First-principles data

The (001) surface of Y4CoPd (space group C2/c) (10.2 Å film) was studied in r2SCAN+rVV10, where its γ_surf equals 1.2 J/m².
A (11-20) slab of AlPtCaSr (space group R3m, no. 160) (8.6 Å film) was studied in DFT (PBEsol), where its γ_surf equals 0.8 J/m².
Within DFT (r2SCAN), the (001) surface of Ta3Al (space group Cmcm) (4.7 Å film) is found to have a γ_surf of 2.4 J/m².
Within PET-OMAD-S (machine-learned potential), a (100) slab of InBaSb (space group Pnma, no. 62) (8.2 Å film) is found to have a γ_surf of 0.6 J/m².
A (001) slab of ZrLu2O5 (space group Cmcm, no. 63) (10.7 Å film) was studied in PET-OMat-S (machine-learned potential), where its γ_surf equals 1.3 J/m².
A (11-20) slab of Ni3CoFe3 (space group R3m, no. 160) (6.2 Å film) was studied in DFT (r2SCAN), where its γ_surf equals 2.3 J/m².
Within r2SCAN+SOC, a (11-20) slab of La3N2S (space group P-3m1, no. 164) (5.7 Å film) is found to have a γ_surf of 1.3 J/m².
A (110) slab of GaZr2Y (space group Cmcm, no. 63) (8.3 Å film) was studied in hybrid DFT (HSE06) (remark: doubtful: it includes the strain energy of another functional's geometry), where its γ_surf equals 1.6 J/m².
The (100) surface of MnAg3S4 (space group I-42m) (11.2 Å film) was studied in DFT (LDA) (remark: doubtful: it includes the strain energy of another functional's geometry), where its γ_surf equals 0.6 J/m².
A (100) slab of BiAu4Pd4 (space group I4/mmm, no. 139) (8.7 Å film) was studied in hybrid DFT (HSE06) (remark: doubtful: it includes the strain energy of another functional's geometry), where its γ_surf equals 1.2 J/m².
A (10-11) slab of ScYO3 (space group R-3, no. 148) (9.1 Å film) was studied in MACE-MPA-0+D3(BJ) (machine-learned potential), where its γ_surf equals 2.0 J/m².
Within DFT (PBEsol), a (11-20) slab of Zr2MgN (space group R3m, no. 160) (6.5 Å film) is found to have a γ_surf of 1.7 J/m².